Computed values

Task: estimate the r2SCAN result for FeRh2Zn intermetallic (P4/mmm, no. 123).
Answer: abs(C_Q) for Zn 0.719 MHz and highest ν_NQR(Zn) 0.216 MHz

Task: estimate the r2SCAN result for ScZrAs2 (scandium zirconium arsenide) (R-3m, no. 166).
Answer: interband imaginary permittivity ε″ at 0.5 eV 7.9, interband imaginary permittivity ε″ at 0.75 eV 10, interband imaginary permittivity ε″ at 1 eV 8.1, interband imaginary permittivity ε″ at 1.25 eV 7.6, interband imaginary permittivity ε″ at 1.5 eV 7.7 and interband imaginary permittivity ε″ at 2 eV 9.1

Q: What does HSE06 give for Cs2La2US6 (cesium lanthanum uranium sulfide) (C2/m, no. 12)?
A: The computed smallest direct gap is 2.73 eV.

Task: estimate the r2SCAN+rVV10 result for La5CoSb2 (lanthanum cobalt antimonide) (Pbam, no. 55).
Answer: CIE L* 73, CIE 1976 a* coordinate 0.00, CIELAB yellow-blue coordinate b* 2 and CIE 1976 a,b chroma 2